## Sr$_2$GaSn (Amm2, no. 38)
r2SCAN with the coupling to phonons results
Sommerfeld coefficient γ in r2SCAN: 3.63 mJ/(mol K²)

## LaI$_2$ (I4/mmm, no. 139)
DFT-r2SCAN results
density: 5.68 g/cm³
energy above competing phases: 32 meV/atom
cohesive energy: 3.78 eV/atom
states at Fermi level: 0.38 per eV per atom